DFT results

- stannite Cu2CdGeSe4 [I-42m], Nb substituting for Cd, 1 in 4: r²SCAN unit-cell parameter a 5.791 Å, c-axis lattice parameter 11.13 Å, avg. dopant–NN distance (4 neighbors) 2.451 Å, per-atom volume change ΔV/V_0 1.035 %
- Nb3Mo4 [R-3]: r²SCAN unit-cell parameter a 12.00 Å, c-axis lattice parameter 5.563 Å
- Pd2Sn4Sb [R-3m], Ag-for-Pd substitution, substituted fraction x = 1/8: r²SCAN unit-cell parameter a 4.519 Å, c-axis lattice parameter 29.04 Å, avg. dopant–NN distance (8 neighbors) 2.915 Å, per-atom volume change ΔV/V_0 1.373 %
- titanium disilicide [P3_212], Ge-for-Ti substitution, substituted fraction x = 1/9: r²SCAN unit-cell parameter a 4.716 Å, c-axis lattice parameter 6.604 Å, avg. dopant–NN distance (10 neighbors) 2.790 Å, per-atom volume change ΔV/V_0 1.298 %
- V2MoMn [Pmma]: r²SCAN unit-cell parameter a 4.193 Å, lattice constant b 2.959 Å, c-axis lattice parameter 8.393 Å, crystal density 8.061 g/cm^3, average nearest-neighbor distance 2.495 Å, average nearest-neighbor distance around Mn (CN = 14) 2.703 Å
- YbAu2 [I4/mmm], Hf-for-Yb substitution, substituted fraction x = 1/9: r²SCAN unit-cell parameter a 3.695 Å, c-axis lattice parameter 8.998 Å, avg. dopant–NN distance (10 neighbors) 2.930 Å, per-atom volume change ΔV/V_0 -1.699 %
- ditantalum silicide [I4/mcm], Mo-for-Ta substitution, substituted fraction x = 1/16: r²SCAN unit-cell parameter a 6.152 Å, c-axis lattice parameter 5.048 Å, avg. dopant–NN distance (15 neighbors) 3.004 Å, per-atom volume change ΔV/V_0 -0.571 %
- thortveitite (scandium disilicate), Sb-for-Sc substitution, 25% Sb-doped: HSE unit-cell parameter a 6.647 Å, lattice constant b 8.547 Å, c-axis lattice parameter 4.660 Å, avg. dopant–NN distance (6 neighbors) 2.265 Å, per-atom volume change ΔV/V_0 2.649 %
- Sc6AlSn [P4/mmm], Sb-for-Sn substitution, substituted fraction x = 1/4: r²SCAN unit-cell parameter a 4.463 Å, c-axis lattice parameter 8.944 Å, avg. dopant–NN distance (12 neighbors) 3.189 Å, per-atom volume change ΔV/V_0 -0.133 %
- 1T-tantalum disulfide [P-3m1]: r²SCAN+D3(BJ) unit-cell parameter a 3.362 Å, c-axis lattice parameter 5.929 Å; vs experimental value: a = 3.346, c = 5.859 Å (1T)
- CaTiSb2 [R3m], Ag substituting for Ca, 1 in 7: r²SCAN unit-cell parameter a 4.075 Å, c-axis lattice parameter 22.04 Å, avg. dopant–NN distance (6 neighbors) 3.108 Å, per-atom volume change ΔV/V_0 -1.223 %
- Sc3NiGa2Al3 [P31m]: r²SCAN unit-cell parameter a 6.626 Å, c-axis lattice parameter 4.024 Å
- In5AlP4Sb2 [P3m1], S-for-Sb substitution (site 1 of 2), substituted fraction x = 1/6: r²SCAN unit-cell parameter a 4.230 Å, c-axis lattice parameter 21.21 Å, avg. dopant–NN distance (4 neighbors) 2.623 Å, per-atom volume change ΔV/V_0 -1.310 %
- IrCuZn6 [Pmm2], Li substituting for Zn (site 1 of 4), 1 in 24: r²SCAN unit-cell parameter a 4.257 Å, lattice constant b 5.311 Å, c-axis lattice parameter 4.745 Å, avg. dopant–NN distance (12 neighbors) 2.656 Å, per-atom volume change ΔV/V_0 -0.282 %
- Ru2FeAl [R-3m], Mn substituting for Ru, 1 in 16: GGA-PBEsol unit-cell parameter a 4.164 Å, c-axis lattice parameter 10.21 Å, avg. dopant–NN distance (8 neighbors) 2.533 Å, per-atom volume change ΔV/V_0 -0.502 %
- ordered TiPtGe0.5Si0.5 [R3m], Hf-for-Ti substitution (site 1 of 4), 8.33% Hf-doped: HSE unit-cell parameter a 4.176 Å, c-axis lattice parameter 40.95 Å, avg. dopant–NN distance (4 neighbors) 2.636 Å, per-atom volume change ΔV/V_0 0.932 %